GeSnSiN4 (Cm) by HSE06 (remark: doubtful: it includes the strain energy of another functional's geometry) → alloy formation enthalpy from the R3m parent compounds GeSi2N4 and GeSn2N4 66.56 meV/atom